DFT results

formula, symmetry, functional, calculated bandgap [eV], experimental value
ClFeO, "Pmmn, orthorhombic", LDA+U, 0.97, band gap = 1.9 eV